First-principles data

Within DFT-PBEsol, a neutral O monovacancy (next to 1 Ga and 3 In) in InGaZnO4 (indium gallium zinc oxide) (space group R3m) (28-atom supercell, referenced to the pure elements) is found to have a defect formation energy of 4.40 eV.
Sr3HfNb2O9 (strontium hafnium niobium oxide) (space group Cmmm) was studied in DFT-r2SCAN, where its energy of formation equals -3.32 eV per atom.
Within AM05, neutral antisite Ta on the Si sublattice (site 1 of 3) in TaSi3C4 (space group P3m1) (supercell size: 32 atoms) is found to have a density of states within about 0.4 eV of the Fermi level of 0.229 states/eV per atom.
Within DFT-PBEsol, a (010)-oriented surface of Hg3S2Se (space group Cm) (film 12.6 angstroms in thickness) is found to have an ionization potential of 5.39 eV.